{"compound": "Al substituting for Cu at the asymmetric 37° grain boundary (-4 -3 5)/(-1 0 1) in θ-CuAl2", "system": "lowest arrangement found, 1.73 antisite atoms per nm²", "method": "r²SCAN", "remark": "not checked against measurements", "mean E_seg per antisite atom (vs. substitutional site in bulk CuAl2, negative = bound) [eV]": -0.59}